Computed values

According to MACE-MPA-0+D3(BJ) (machine-learned potential), SnSiO4(100) [#113] (6.8 Å thin film) has a surface energy per unit area of 1.27 J/m2. According to PBE, the (100) surface of WP2 [C2/m] (14.8 Å film) (remark: doubtful: it includes the strain energy of another functional's geometry) has a surface energy per unit area of 1.52 J/m2.